1. MoOs3 (P63/mmc, no. 194): r2SCAN meta-GGA volume 14.4 Å³/atom